| crystal | system | method | remark | easier-direction activation barrier for a domain-wall step across the defect [eV] | Eb (wall step through the defect, harder direction) [eV] | overall activation energy for the domain wall to cross the defect, easier direction [eV] | maximum cumulative energy rise as the domain wall passes the defect, harder direction [eV] |
|---|---|---|---|---|---|---|---|
| Sc_Al–O_N complex at the 180° domain wall lying in the (10-10) plane of wurtzite AlN | the zigzag inversion boundary IDB*, charge +1, defect at (0.333, 0.667, 0) and (0.333, 0.667, -0.5) of the non-polar parent's cell, one defect per 93 Å² of wall, wall moving held flat | HSE06 on r²SCAN+rVV10 geometries | not checked against measurements; uncorrected for its images' field, which can attract the wall | 3.212 | 3.405 | 3.405 | 3.418 |